With r2SCAN, we obtain for an O atom (bonded to 3 Al at 1.77 to 2.07 Å; 1.7 Å from the defect's centre; 3.1 Å into the amorphous Al2O3 from the electrode's outer plane) at an O vacancy (3.9 Å into the amorphous Al2O3 from the electrode's outer plane) in a stack of Mo(110)–amorphous Al2O3–Mo(110) junction with O added at an areal density of 6.2 nm⁻² (remark: one small model of the interface; the stack has a lower, rebuilt form; includes a wider rearrangement of the stack) a Bader charge on O in the ground state of -1.72 e and an electron gain Δn at the core-hole site (bands within ~1 eV of EF) of 0.00.
Calculations on the reaction [C4H7O2]* + Ru(tmm)(CO)3 → [C4H7O2]Ru(tmm)(CO)2* + CO (Ru(tmm)(CO)3 = tricarbonyl(trimethylenemethane)ruthenium) at a full inhibitor layer of butanoic acid (bound by nPrCOOH + OH* → C4H7O2* + H2O; 0.7 per nm²) on methylated a-SiO2 representing SiOCH, with surface densities of 2.8 nm⁻² for Si-CH3 and 1.4 nm⁻² for OH (in-plane cell area 1.45 nm²) with ωB97M-V//r²SCAN+rVV10 (remark: not checked against measurements; one patch of a glass that a learned potential made; the slab may have a lower form) yield an adsorbed-product state energy with respect to the isolated reactants of 0.68 eV and a reaction energy to the fully separated products, referenced to the separated reactants of 0.87 eV.
Calculations on the vapor-phase exchange reaction of Zn(CH3)2 with SiH3N(CH3)2 yielding Zn(N(CH3)2)(CH3) and SiH3CH3 with ωB97X-D3(BJ) yield a length of the newly formed Zn–N bond in the first product of 1.82 Å, a MBO of the newly formed Zn–N bond in product 1 of 0.97, a q_Hirshfeld(Zn) in product 1 of 0.50 e, a Si-C distance (new bond, second product) of 1.87 Å, a Si–C Mayer bond order in the second product (new bond) of 1.10 and a q_Hirshfeld(Si) in product 2 of 0.31 e.
Calculations on the reaction [C2H2N3]* + HfCp(NMe2)3 → NMe2* + [C2H2N3]Hf(C5H5)(NMe2)2 (HfCp(NMe2)3 = (cyclopentadienyl)tris(dimethylamido)hafnium) at a full inhibitor layer of 1,2,4-triazole (bound by triazole + NH2* → C2H2N3* + NH3; 3.4 per nm²), less one molecule per cell, on amorphous Si3N4 surface with 4.3 NH2 nm⁻² and 4.3 NH nm⁻² (cell footprint 1.16 nm², gas pressure set to 10 Pa) with transition-state theory on HSE06-D3(BJ)//r²SCAN+rVV10 (remark: not checked against measurements; a lower path may exist; its edge-sharing tetrahedra may be unusually reactive; one patch of a glass that a learned potential made; the slab has a lower form; with estimated vibrations) yield a lg(r_net / s⁻¹) per site, competing pathways excluded, T = 150 °C of -21.5, a lg(r_net / s⁻¹) per site, competing pathways excluded, T = 250 °C of -18.4 and a lg(r_net / s⁻¹) per site, competing pathways excluded, T = 350 °C of -16.4.
With HSE06 on r²SCAN geometries, we obtain for an O atom (bonded to 2 In and 2 Zn; 2.51 Å from the defect) at interstitial H (charge -1; as H on metal; nearest metals In at 1.8 Å, In at 2.3 Å, Zn at 2.4 Å, Zn at 3.0 Å and Zn at 3.1 Å) in amorphous phase of In-Ga-Zn-O with 2:1:1 cation stoichiometry (remark: such values missed their lab check; a learned potential made the glass; usually not the lowest form at this charge) an electric quadrupole coupling constant C_Q of the O-17 nucleus of -1.56 MHz.
Calculations on Y11Ni4In9 (Cmmm) (structure optimized with r2SCAN, axes chosen so that b > a > c) with HSE06 yield a Sharvin conductance per unit area through the (111) plane of 0.372 ×10¹⁵ S/m².
With transition-state theory on optB88-vdW//r²SCAN+rVV10, we obtain for the reaction Mo(PhEt)2 → C16H19Mo* + H* (by C-H scission; Mo(PhEt)2 = bis(ethylbenzene)molybdenum) at a full inhibitor layer of butanethiol (bound by BuSH → C4H9* + S* + ½ H2; 2.7 per nm²), less one molecule per cell, on bare W(110) (1.48 nm² cell, gas at 10 Pa) (remark: not checked against measurements; a structure isn't fully relaxed; with estimated vibrations) a log10 of the reactive sticking probability at 250 °C of 0.0.
Calculations on GaAs (F-43m) (in shear on (001) along [100], other stresses relaxed) with r2SCAN yield an ε⊥ (normal to the slip plane) at shear strain γ = 21% of 3.8 %, an ε⊥ (normal to the slip plane) at shear strain γ = 24.5% of 4.7 %, an ε⊥ (normal to the slip plane) at shear strain γ = 28% of 5.3 %, an ε⊥ (normal to the slip plane) at shear strain γ = 29.9% of 5.5 %, an ε⊥ (normal to the slip plane) at shear strain γ = 31.5% of 5.6 % and an ε⊥ (normal to the slip plane) at shear strain γ = 33.2% of 5.4 %.
Calculations on a Si atom (bonded to 4 Si at 2.35 to 2.36 Å; 7.2 Å into the Si from the Si/SiO2 interface at the channel's lower face) in a stack of La-doped HfO2/SiO2 on Si(001) with r²SCAN ΔSCF on HSE06 geometries (remark: atoms' shifts narrowly missed their lab check; one small model of the interface; the frozen core made Si's shifts 12% too large in test molecules) yield an EB − ⟨EB⟩ for Si 2p (average taken inside the Si layer) of -0.01 eV.
With transition-state theory on rev-vdW-DF2//r²SCAN+rVV10, we obtain for the reaction C11H19O2* + H* → Hthd at a full inhibitor layer of 2,2,6,6-tetramethyl-3,5-heptanedione (enol) (bound by Hthd + OH* → C11H19O2* + H2O; 1.7 per nm²) on amorphous HfO2 with 6.7 OH per nm² (1.19 nm² cell) (remark: r2SCAN+rVV10 missed its lab check on layers' densities and losses; one patch of a glass that a learned potential made) an Arrhenius activation energy Ea,f of the forward step, T = 250 °C of 1.16 eV, a log10(kf/s⁻¹) at 250 °C of 1.8, a log10 of the reverse rate constant in s⁻¹ at 250 °C of 10.8, an Arrhenius activation energy for product desorption into the gas phase at 250 °C of 0.71 eV and a log10 of the rate coefficient for desorption of the gaseous product in s⁻¹ at 250 °C of 11.7.
With r²SCAN + T-matrix and Boltzmann transport, we obtain for Sb on the Mg site (Sb_{Mg}) in rock salt MgO (q = +3, without phonon-carrier scattering) (remark: this method missed its lab check on dopants that give free carriers; the defect's scattering is probably a little low) a lattice heat conductivity for 1 × 10¹⁷ defects per cubic centimetre at 300 K of 53.7 W/(m·K), a 300 K lattice thermal conductivity at a defect density of 1E18 cm-3 of 53.4 W/(m·K), a κL at 300 K with 1 × 10¹⁹ defects/cm³ of 50.7 W/(m·K), a lattice heat conductivity for 1 × 10²⁰ defects per cubic centimetre at 300 K of 36.2 W/(m·K) and a phonon heat conductivity for 1 × 10²¹ defects per cubic centimeter at 300 K of 14.8 W/(m·K).
With transition-state theory on r²SCAN+rVV10, we obtain for the etch step (*Ge)2GeF2 + HF(g) + NH3(g) → (*Ge)GeF3 + *GeH + NH3(g) (HF breaking the Ge-Ge back bond, with NH3 as the proton's relay; once the site has reacted with 1 HF) on Ge(111):H (1 H per top Ge) (A_cell = 1.25 nm²) (remark: this method missed its lab check on barriers) a base-10 logarithm of the first-order rate constant in s⁻¹ for reaction of the adsorbed reactant at 25 °C of -11.2, a base-10 logarithm of the first-order rate constant in s⁻¹ for reaction of the adsorbed reactant at 250 °C of -1.4 and a base-10 logarithm of the first-order rate constant in s⁻¹ for reaction of the adsorbed reactant at 600 °C of 3.9.
With r2SCAN, we obtain for a Zn atom (bonded to 5 O; 3.65 Å from the defect) at an O vacancy (charge 0; the missing O was bonded to 2 Ga and 2 Zn; nearest metals Ga at 1.5 Å, Ga at 1.6 Å, Zn at 2.5 Å, Zn at 3.3 Å and Zn at 3.6 Å) in amorphous InGaZnO4 of low density (5.24 g/cm³) (remark: such values missed their lab check; a learned potential made the glass) a ⁶⁷Zn NMR quadrupolar coupling parameter C_Q of 8.6 MHz and a quadrupole asymmetry parameter η of 0.21.
Calculations on the gas-phase dissociative electron attachment e⁻ + Co(CO)(NO)(NCMe) → Co(CO)(NCMe) + NO⁻ (NCMe: acetonitrile) with r²SCAN-D4//ωB97X-D3(BJ) (remark: not checked against measurements; the double hybrid and the other functionals disagree) yield a thermochemical threshold at 0 K of 1.89 eV.
With PBE0-D3(BJ), we obtain for the gas-phase reaction InEtCl2 → InCl2 + Et a r(In-C), leaving ligand, reactant geometry of 2.145 Å, a total Wiberg-Mayer bond index to the leaving ligand of 0.86, a relaxed bond force constant k_relaxed for the bond that dissociates of 188 N/m, a Bader charge of the leaving ligand in the reactant of -0.23 e and an electronic dissociation energy to unrelaxed fragments of 274 kJ/mol.
With transition-state theory on optB88-vdW//r²SCAN+rVV10, we obtain for the reaction O-H* + MoO2Cl2 → O-MoO2Cl* + HCl at a full inhibitor layer of hexamethyldisilazane (bound by SiMe3(NHSiMe3) + H* → SiC3H9* + SiC3H11N; 2.7 per nm²) on amorphous Al2O3 surface with an OH density of 7.2 nm⁻² (cell footprint 1.11 nm², gas pressure set to 10 Pa) (remark: not checked against measurements; from a constrained structure, not a true saddle; one patch of a glass that a learned potential made; the products lie above the transition state; the slab has a lower form; with estimated vibrations) a lg(r_net / s⁻¹) per site, competing pathways excluded, T = 250 °C of -0.3, a lg(r_net / s⁻¹) per site, competing pathways excluded, T = 400 °C of -0.3 and a lg(r_net / s⁻¹) per site, competing pathways excluded, T = 550 °C of -0.2.
With rev-vdW-DF2, we obtain for CH2CCH2 adsorbed on Pt(111) a d(C_ads–Pt_surf), shortest of 2.01 Å, a largest C-H bond length inside the adsorbate of 1.10 Å and a longest C-C bond length in the adsorbate of 1.46 Å.
Calculations on the band of the O-C stretch of CH3 bonded to O (mixed with the skeletal bend at Si bonded to C, two O and Si; 3 modes per cell) at the reacting site after the step Si-H* + Si(nPr)(OMe)3 → Si-Si(nPr)(OMe)2* + MeOH on Si(100)-(2×1) with the dangling bond of each dimer atom saturated by H (1.2 nm² per periodic cell) with r²SCAN+rVV10 (remark: not checked against measurements; this method's intensities are noisy on Si and Ge, and weak ones by twofold or more; the product may have lower forms) yield an infrared intensity per cell for polarization perpendicular to the surface of 41 km/mol.
Calculations on pseudomorphic Mg on bare c-TaN(100) with RPBE (remark: the same calculation in r2SCAN+rVV10 missed its lab check on wetting; depends on the slab's thickness, as the crystal is unstable; a soft, vacancy-free slab, unlike the real crystal; the slab's layers can slide, which moves energies by 0.2 eV) yield an incremental formation energy per atom of layer 1 vs. unstrained bulk metal (negative values indicate wetting) of -0.03 eV, an energy change per atom on transferring metal from its unstrained bulk to monolayer 2 of 0.02 eV, a Δγ for the first monolayer, bulk-metal reference of -0.06 J/m² and an average energy per atom to desorb the whole first monolayer as free atoms of 1.37 eV.
With DLPNO-CCSD(T)/CBS//B3LYP-D4 plus ωB97M-V/SMD solvation with no outer waters and a literature proton hydration energy, we obtain for the acid dissociation equilibrium [In(C2H3N3)(H2O)5]³⁺ ⇌ [In(C2H3N3)(OH)(H2O)4]²⁺ + H⁺ in water (ligand, in any protonation state: 1,2,4-triazole) (remark: the same calculation in ωB97M-V/SMD missed its lab check; the method's mean absolute error on like measurements is 4.4 log units) a −log Ka at 25 °C of -0.6.
With transition-state theory on optB88-vdW//r²SCAN+rVV10, we obtain for the reaction [C6H6N]* + CoCp2 → C5H5* + [C6H6N]Co(C5H5) (CoCp2 = bis(cyclopentadienyl)cobalt) at a full inhibitor layer of aniline (bound by aniline → C6H6N* + ½ H2; 5.4 per nm²) on clean Cu(111) (cell footprint 1.48 nm², gas pressure set to 10 Pa) (remark: not checked against measurements; a surface atom is drawn up, over an unknown barrier; an inhibitor lifts off the surface, over an unknown barrier; from a constrained structure, not a true saddle; with estimated vibrations) an Arrhenius activation energy referenced to the adsorbed state at 250 °C of 2.98 eV, a base-10 logarithm of the unimolecular rate constant from the adsorbed state in s⁻¹ at 250 °C of -17.5 and a log10 of the reactive sticking probability at 250 °C of -27.6.
Calculations on the 37° asymmetric boundary in hcp ruthenium where an (-1 -1 2 1) plane meets an (-1 1 0 0) plane with LAK + Landauer transport (remark: the same calculation in r2SCAN missed its lab check) yield an area-specific resistance of 0.869 fΩ m², a mean electron reflectivity seen from the (-1 -1 2 1) grain of 58.3 %, a mean electron reflectivity seen from the (-1 1 0 0) grain of 54.6 % and a Landauer conductance per unit area of 0.6494 ×10¹⁵ S/m².
With r²SCAN-D4/SMD//B3LYP-D4, we obtain for Si–H bond cleavage in SiF3-H by OH⁻ in aqueous solution (explicit solvation by 3 further H2O, 1 mol dm⁻³ etchant, by an associative mechanism) (remark: this method missed its lab check) a ΔGRC relative to isolated reactants (T = 25 °C) of 28.9 kJ/mol, a Gibbs free energy of the intermediate (adduct) relative to the separated reactants at 25 °C of -71.2 kJ/mol, a Gibbs energy of the second transition state relative to the separated reactants (Si-O forms, Si-H breaks and 3 H transfers, 25 °C) of 6.7 kJ/mol and a relative Gibbs energy of the post-reaction complex (25 °C, separated reactants as zero) of -163.2 kJ/mol.
With r²SCAN-D4//ωB97X-D3(BJ), we obtain for the gas-phase dissociative ionization e⁻ + AlBr3(OMe2) → AlBr2(OMe2)⁺ + Br + 2 e⁻ (remark: not checked against measurements) a thermochemical threshold at 0 K of 10.42 eV.